compound; symmetry; case; method; result
In4GaNAs4; I-4; (100) surface, 13.6 Å film; LDA; calculated Eg^dir 0.596 eV
In2B2PAs3; Cm; -; HSE06; "calculated Eg^dir 0.448 eV; hole conductivity effective mass (directional harmonic mean) 0.202 m₀"
BeZnTe2 (11-20); P3m1; d_slab = 4.1 Å; PBEsol+D3(BJ); calculated Eg^dir 2.865 eV
In4AlN5; Cm; -; HISS; calculated Eg^dir 1.857 eV
InAlSbAs; P3m1; -; HISS; calculated Eg^dir 0.914 eV
RbGeO6I; P312; -; PBEsol; calculated Eg^dir 2.774 eV
Sn2S2SeTe; Pm; two-dimensional (2D) nanosheet, 1L; HSE06+D3(BJ); calculated Eg^dir 0.630 eV
UPb2TeO8; P21/c; (001) surface, 4.0 Å film; HISS; calculated Eg^dir 4.533 eV
Sn2OFBr; Cmme; (110) surface, 5.1 Å film; LDA; calculated Eg^dir 2.544 eV
Cd3HgSeTe3; Cm; (010) surface, 6.8 Å film; HSE06; calculated Eg^dir 1.944 eV
Ga3PAs2 (100); C2; d_slab = 5.9 Å; GW (G0W0@r2SCAN); calculated Eg^dir 1.349 eV
LiO2 (lithium superoxide); Pbca; (001)-oriented surface, d_slab = 11.0 Å; HSE06; calculated Eg^dir 2.140 eV
AcGaF6 (11-20); R-3m; d_slab = 3.6 Å; r2SCAN; calculated Eg^dir 6.816 eV
Zn2AlNO2; Cmc21; (100) surface, 9.5 Å film; HSE06; calculated Eg^dir 3.455 eV
CaPb2Br6; C2/m; two-dimensional (2D) nanosheet, 1L; HSE06; calculated Eg^dir 4.220 eV
Ga4P3Sb; I-42m; -; PBEsol; calculated Eg^dir 0.824 eV
BaSrMgAs2 (100); Cmc21; d_slab = 6.8 Å; HSE06; calculated Eg^dir 0.795 eV
Ca2MoO5; C2; (100) surface, 4.3 Å film; HSE06; calculated Eg^dir 4.012 eV
AcHO2; P21; (100) surface, 12.7 Å film; HISS; calculated Eg^dir 5.170 eV
GeSi8C; R3m; (11-20) surface, 3.7 Å film; HSE06; calculated Eg^dir 1.126 eV
ZrPt2S2Se4; Cm; two-dimensional (2D) nanosheet, 4 monolayers; sX-LDA; calculated Eg^dir 1.269 eV
SnInS2Br; P21/m; two-dimensional (2D) nanosheet, 1L; SCAN; calculated Eg^dir 2.159 eV
Ba2PdPH (100); P21/m; d_slab = 13.0 Å; GLLB-SC; calculated Eg^dir 1.242 eV
Sr3SSe2 (11-20); P-3m1; d_slab = 8.7 Å; HISS; calculated Eg^dir 3.173 eV